Q: What does r2SCAN give for the (010) face of ZnVSF5 (P-1) (terminated by 2 F (out of 3 F) over V and, on the other side, terminated by F (out of 3 F) over S)?
A: The average surface energy is 0.28 J m-2 and the average isotropic surface stress (positive = tensile) is 0.1 N/m.

Q: What does r2SCAN give for the (001) face of La2Ag3Ga (Pmm2) (terminated by Ag over Ag and La)?
A: The work function φ is 3.73 eV.